Simulation summary

DFT (r2SCAN) predicts that Fe substituting for Ag (site 2 of 2) in Ag3PSe4 [Pmn21] (1 in 12) has a net spin moment of the cell of 3 μB and a largest spin moment on one atom of 3.000 μB. Hartree-Fock gives an iridium-for-silicon substitution in β-cristobalite silicon dioxide [I-42d, #122] (25% Ir) a net spin moment of the cell of 1 μB and a largest spin moment on one atom of 0.610 μB. PBEsol+SOC predicts that a neutral titanium monovacancy (site 3 of 5) in BaTi<sub>5</sub>O<sub>11</sub> (barium pentatitanate) [P2<sub>1</sub>/c, #14] (68-atom cell) has a net spin moment of the cell of 1.999 μB, a largest spin moment on one atom of 0.678 μB and a largest orbital moment on one atom, in size of 0.004 μB. r2SCAN+D4 gives a neutral cadmium monovacancy (site 5 of 5) in Mg<sub>2</sub>Cd<sub>5</sub>STe<sub>6</sub> [Cm, #8] (28-atom cell) (remark: doubtful: the moment doesn't fit the electron count, so bands are partly filled on this k-mesh) a net spin moment of the cell of 1.333 μB and a largest spin moment on one atom of 0.264 μB. DFT (r2SCAN) gives a neutral iron monovacancy in wolframite-type iron orthoniobate (24-atom cell) a net spin moment of the cell of 12 μB and a largest spin moment on one atom of 4.062 μB. HSEsol predicts that a neutral sulfur monovacancy in UAsS [I4/mmm, #139] (30-atom cell) (remark: doubtful) has a net spin moment of the cell of 27.31 μB. hybrid DFT (HSE06) gives a neutral Co vacancy in HCoO2 [R-3m] (64-atom cell) a net spin moment of the cell of 3 μB. r2SCAN+rVV10 gives iron incorporated on the cobalt sublattice (FeCo) in double perovskite Ba₂CoReO₆ (site fraction 1/4) (remark: not the ground state; doubtful) a net spin moment of the cell of 9 μB and a largest spin moment on one atom of 3.864 μB. N12 gives a palladium-for-germanium substitution in cristobalite-type germania [P4<sub>1</sub>2<sub>1</sub>2, #92] (1 in 8) a net spin moment of the cell of 2 μB and a largest spin moment on one atom of 0.696 μB. r2SCAN+D3(BJ) predicts that a neutral boron monovacancy in nordenskiöldine (CaB<sub>2</sub>SnO<sub>6</sub>) (40-atom cell) has a net spin moment of the cell of 3 μB and a largest spin moment on one atom of 0.831 μB. DFT (r2SCAN) gives a sodium-for-tin substitution in stannite CCdTS (1 in 4) (remark: doubtful: the moment doesn't fit the electron count, so bands are partly filled on this k-mesh) a net spin moment of the cell of 1.593 μB and a largest spin moment on one atom of 0.100 μB. PBEsol+D3 gives a neutral aluminum interstitial in AlBrI<sub>2</sub> [Cm, #8] (36-atom cell) a net spin moment of the cell of 1 μB and a largest spin moment on one atom of 0.111 μB. HLE17 predicts that a neutral potassium monovacancy (12-fold site) in K<sub>2</sub>CO<sub>3</sub> (dipotassium carbonate) [P2<sub>1</sub>/c, #14] (24-atom cell) has a net spin moment of the cell of 1 μB and a largest spin moment on one atom of 0.119 μB. HSE06+SOC gives a bismuth-for-tellurium substitution in Ba<sub>2</sub>SeTe [R-3m, #166] (1 in 7) a net spin moment of the cell of 1 μB, a largest spin moment on one atom of 0.301 μB and a largest orbital moment on one atom, in size of 0.289 μB. PBEsol+D3(BJ) gives an arsenic-for-carbon substitution (site 2 of 2) in AgC<sub>2</sub>N<sub>3</sub> (silver dicyanamide) [Pnma, #62] (1 in 16) a net spin moment of the cell of 1 μB and a largest spin moment on one atom of 0.478 μB. PBEsol+U predicts that Zn substituting for Na (site 1 of 2) in Na2SrSnCl6 [R3] (1 in 8) has a net spin moment of the cell of 0.998 μB and a largest spin moment on one atom of 0.388 μB. vdW-DF2 gives a neutral Zn vacancy in MgCd2ZnO4 [P1] (32-atom cell) a net spin moment of the cell of 1.974 μB and a largest spin moment on one atom of 0.260 μB. BEEF-vdW predicts that a germanium-for-aluminum substitution in Al<sub>2</sub>O<sub>3</sub> (aluminum oxide) [Pbcn, #60] (1 in 16) (remark: doubtful: the cell isn't fully relaxed) has a net spin moment of the cell of 0.998 μB and a largest spin moment on one atom of 0.340 μB. rVV10 gives Nb substituting for Hf in Hf3TiS8 [R-3m] (1 in 12) (remark: doubtful) a net spin moment of the cell of 0.350 μB and a largest spin moment on one atom of 0.078 μB. DFT (r2SCAN) predicts that a neutral Al vacancy (next to 4 Al, 6 Co and 4 Cu) in Co3CuAl2 [P4mm] (24-atom cell) (remark: doubtful) has a net spin moment of the cell of 15.67 μB. DFT (r2SCAN) predicts that a neutral potassium monovacancy (next to 4 Au and 2 I) in K<sub>5</sub>AuI<sub>4</sub> (potassium gold iodide) [I4/mmm, #139] (30-atom cell) (remark: doubtful) has a net spin moment of the cell of 0.333 μB and a largest spin moment on one atom of 0.075 μB. DFT-PBEsol gives P substituting for Cu in delafossite CuAlO2 [R-3m] (1 in 13) a net spin moment of the cell of 2 μB and a largest spin moment on one atom of 0.310 μB. DFT-PBEsol gives a neutral copper monovacancy in RbNaCuP (rubidium sodium copper phosphide) [P2<sub>1</sub>/m, #11] (32-atom cell) (remark: doubtful) a net spin moment of the cell of 0.495 μB and a largest spin moment on one atom of 0.048 μB. AM05 predicts that a magnesium-for-zinc substitution in intermetallic CrRu<sub>2</sub>Zn [P4/mmm, #123] (12.5% Mg) (remark: doubtful) has a net spin moment of the cell of 0.035 μB. rev-vdW-DF2 gives a lead-for-gallium substitution (site 4 of 4) in Ga<sub>4</sub>BNP<sub>4</sub> [R3m, #160] (1 in 12) (remark: doubtful: the moment doesn't fit the electron count, so bands are partly filled on this k-mesh) a net spin moment of the cell of 0.755 μB and a largest spin moment on one atom of 0.115 μB. DFT (LDA) predicts that a tantalum-for-arsenic substitution in beta-arsenic tritelluride (1 in 14) (remark: doubtful: the moment doesn't fit the electron count, so bands are partly filled on this k-mesh) has a net spin moment of the cell of 0.603 μB and a largest spin moment on one atom of 0.186 μB. LDA+U predicts that a copper-for-germanium substitution in a sheet of Ge<sub>2</sub>AlTaO<sub>6</sub> (1 in 6) (remark: doubtful: the moment doesn't fit the electron count, so bands are partly filled on this k-mesh) has a net spin moment of the cell of 0.869 μB and a largest spin moment on one atom of 0.356 μB. DFT-PBEsol predicts that an antimony-for-selenium substitution (6-fold site) in BaMnZnSe<sub>3</sub> (barium manganese zinc selenide) [Cmcm, #63] (1 in 18) (remark: not the ground state) has a net spin moment of the cell of 29 μB and a largest spin moment on one atom of 4.421 μB. DFT-PBEsol gives a lutetium-for-terbium substitution in Ba<sub>3</sub>Tb<sub>2</sub>O<sub>5</sub>Cl<sub>2</sub> [I4/mmm, #139] (1 in 4) a net spin moment of the cell of 18 μB. WC gives a neutral mercury monovacancy in Cd<sub>3</sub>HgSe<sub>4</sub> (cadmium mercury selenide) [Pm, #6] (32-atom cell) (remark: doubtful: the moment doesn't fit the electron count, so bands are partly filled on this k-mesh) a net spin moment of the cell of 1.199 μB and a largest spin moment on one atom of 0.090 μB. WC predicts that Cl substituting for Se (site 1 of 2) in Li2BaSiSSe3 [Cm] (1 in 12) has a net spin moment of the cell of 1 μB and a largest spin moment on one atom of 0.462 μB. r2SCAN+D3(BJ)-ATM predicts that a neutral bismuth monovacancy in BaCuBiTe<sub>3</sub> (barium copper bismuth telluride) [P-1, #2] (36-atom cell) (remark: doubtful) has a net spin moment of the cell of 0.371 μB and a largest spin moment on one atom of 0.035 μB.